(221)-oriented OsRuTi2 surface (Fm-3m) / r2SCAN / vacuum work function 4.0 eV
(001)-oriented α-BW surface / PBEsol / vacuum work function 4.7 eV
ScV2C2 (R-3m), (01-15) surface / r2SCAN / vacuum work function 4.1 eV
(0001)-oriented B2C2Li surface (R-3m) / optB88-vdW / vacuum work function 6.1 eV
(101)-oriented GeNiTi surface (Pnma), NSP calculation / r2SCAN / vacuum work function 4.1 eV
(110)-oriented AcC2Ni surface (P4/nmm), NSP calculation / r2SCAN / vacuum work function 2.3 eV
(100)-oriented GaMnPdRh surface (P21/m) / r2SCAN / vacuum work function 4.7 eV
(101)-oriented MgPdSr surface (Pnma) / r2SCAN / vacuum work function 2.6 eV
Ti6Ga2O (Fm-3m), (111) surface / r2SCAN / vacuum work function 4.3 eV
ZnSbSe2S (P-3m1), (0001) surface / r2SCAN+rVV10 / vacuum work function 6.3 eV
Sc2ZrO4 (Cmcm), (001) surface / r2SCAN / vacuum work function 3.5 eV
(111)-oriented FeMn2Rh3Sb2 surface (P-4m2) / r2SCAN / vacuum work function 4.3 eV
TaO (C2/m), (101) surface / r2SCAN / vacuum work function 3.4 eV
(0001)-oriented N7Ti6 surface (P-3m1) / r2SCAN+rVV10 / vacuum work function 6.9 eV
(112)-oriented B2C2La surface (P4/mbm) / r2SCAN / vacuum work function 2.1 eV
TiW2B4 (Pmma), (001) surface / r2SCAN / vacuum work function 4.5 eV
(111)-oriented HfRh surface (Cmcm) / r2SCAN / vacuum work function 4.2 eV
(110)-oriented Al14V surface (P42/mnm) / r2SCAN / vacuum work function 4.2 eV
(12-2)-oriented Hf2KS4 surface (P21/m) / r2SCAN / vacuum work function 3.4 eV
(10-17)-oriented As2HfMg surface (R-3m) / r2SCAN / vacuum work function 4.2 eV
(100)-oriented C4GaV8 surface (C2/m) / r2SCAN+rVV10 / vacuum work function 4.2 eV
(391)-oriented Cr2O6Rh surface (Cmmm) / r2SCAN / vacuum work function 6.3 eV
Zr2Cd3 (R-3m), (0001) surface / PBEsol / vacuum work function 4.5 eV
Hf3TaWSi3N (P-31m), (10-11) surface / r2SCAN / vacuum work function 3.8 eV